DFT results

rev-vdW-DF2 run on bilayer of α-In2Se3-type Ga2Te3 (fourfold side down) in AbBcA CaAbC stacking, sites lettered from the bottom, anions in capitals (remark: not checked against measurements; rough, as the gap is nearly or fully closed; a layer's own planes slip at some shifts, so it may keep its form only by symmetry; sensitive to the choice of valence shells) finished: total energy minus that of the AbBcA BcCaB stacking = 17.94 meV per unit cell, distance from the top atomic plane of the lower layer to the bottom atomic plane of the upper layer = 3.303 Å